Formula & Symmetry & System & Theory & Remark & Surface energy per unit area [J/m2] \\
\hline
RbK2I3 & P-3m1 & (11-20) slab, 12.6 Å slab & vdW-DF3-opt2 & doubtful: it includes the strain energy of another functional's geometry & 0.25 \\
NbCoAl & Pnma & (010) slab, 3.9 Å slab & HSE06 & doubtful: it includes the strain energy of another functional's geometry & 2.21 \\
IrPd2Sn4 & R-3m & (10-11) slab, 10.8 Å slab & PET-OMat-S (machine-learned potential) & - & 0.68 \\
TaNiP & Pnma & (100) slab, 12.1 Å slab & r2SCAN+rVV10 & - & 2.91 \\
TaW3 & Immm & (010) slab, 6.7 Å slab & PBEsol & - & 3.53 \\
La2PtSn2 & C2/m & (010) slab, 4.6 Å slab & BEEF-vdW & doubtful: it includes the strain energy of another functional's geometry & 1.00 \\
Ba2HfSe4 & I4/mmm & (100) slab, 12.8 Å slab & BEEF-vdW & doubtful: it includes the strain energy of another functional's geometry & 0.43 \\
Ag2Cu5 & I4/mmm & (001) slab, 11.9 Å slab & PET-OMat-S (machine-learned potential) & - & 0.84 \\
NbRh2Al3 & P4/mmm & (110) slab, 8.3 Å slab & rev-vdW-DF2 & doubtful: it includes the strain energy of another functional's geometry & 2.11 \\
Rb2HgGeSe4 & I-42m & (001) slab, 13.8 Å slab & PET-OMat-S (machine-learned potential) & - & 0.42 \\
Be2ZnTe3 & Cc & (010) slab, 12.2 Å slab & LDA & doubtful: it includes the strain energy of another functional's geometry & 0.61 \\
Cd3Zn2Se2Te3 & Imm2 & (010) slab, 8.7 Å slab & HISS & doubtful: it includes the strain energy of another functional's geometry & 0.29 \\
Au4Ag5In & C2/m & (100) surface, 21.7 Å film & r2SCAN & - & 1.06 \\
ZnSb2 & P21/c & (100) surface, 9.8 Å film & vdW-DF2 & doubtful: it includes the strain energy of another functional's geometry & 0.28 \\
Ti3Al & I4/mmm & (100) slab, 7.9 Å slab & PBEsol & - & 2.01 \\
U2Co3Si & P63/mmc & (10-10) slab, 4.4 Å slab & PBEsol & doubtful & 2.54 \\
Y5Sc4Rh4 & I4/m & (101) slab, 3.9 Å slab & PBEsol & - & 1.16 \\
V5Pd & C2/m & (110) slab, 11.4 Å slab & SevenNet-0 (machine-learned potential) & - & 2.59 \\
Cu3ZnAl2 & Imma & (001) slab, 6.3 Å slab & PET-OMAD-S (machine-learned potential) & - & 1.00 \\
InSb & P42/mnm & (001) slab, 11.6 Å slab & PET-OMAD-S (machine-learned potential) & - & 0.39 \\
TiNbGe & P-62m & (10-10) slab, 5.9 Å slab & MACE-MPA-0 (machine-learned potential) & - & 2.14 \\
MgCdHg2Te4 & R3m & (11-20) slab, 9.2 Å slab & WC & doubtful: it includes the strain energy of another functional's geometry & 0.31 \\
IrRh2In3 & Cmmm & (010) slab, 13.1 Å slab & PET-OMat-S (machine-learned potential) & - & 1.06 \\
L21 TaCo2Ga & - & (110) slab, 8.3 Å slab & r2SCAN & doubtful: it includes the strain energy of another functional's geometry & 2.59 \\